## PtS₂/WSeTe van der Waals heterostructure
r2SCAN+rVV10 with HSE06 band edges results
remark: this method failed a lab check: barrier for holes
hole barrier from the lower sheet into the upper: 2.115 eV

## Hf₀.₈Zr₀.₂O₁.₇₁N₀.₁₉/GaN heterojunction
r2SCAN with hybrid band edges results
remark: a learned potential made the glass; this method failed a lab check: barrier for electrons
electron barrier: 1.497 eV

## In₀.₆₂₅Ga₀.₃₇₅P/In₀.₃₇₅Al₀.₆₂₅As₀.₆₈₇₅P₀.₃₁₂₅ grown on InP(001)
HSE06 + SOC results
electron barrier from the first layer into the second: 0.380 eV
hole barrier from the first layer into the second: 0.046 eV
calculated first layer's gap: 1.334 eV
calculated second layer's gap: 1.760 eV

## monoclinic HfO₂(111̄) grown on cubic CdTe(100)
r2SCAN+rVV10 with HSE06 band edges results
valence offset (film less substrate): -3.21 eV
conduction offset (film less substrate): 1.17 eV

## hexagonal TaS₂(0001)/rhombohedral InSe(0001)
r2SCAN+rVV10 results
shortest distance across: 3.37 Å
interface dipole: 0.43 eV

## tetragonal BaS₃(100) grown on tetragonal ZnF₂(110)
r2SCAN+rVV10 with HSE06 band edges results
valence offset (film less substrate): 3.50 eV
conduction offset (film less substrate): -0.20 eV

## PbSnO₃/LaSc₀.₇₅In₀.₂₅O₃ grown on PbSnO₃(001)
a dielectric-dependent hybrid + SOC results
remark: this method failed a lab check: barrier for electrons
electron barrier from the first layer into the second: 2.762 eV

## AlAs/In0.25Al0.75As on AlP0.625Sb0.375(001)
HSE06 + SOC results
electron barrier from the first layer into the second: 0.169 eV
hole barrier from the first layer into the second: -0.163 eV
calculated first layer's gap: 1.901 eV
calculated second layer's gap: 1.908 eV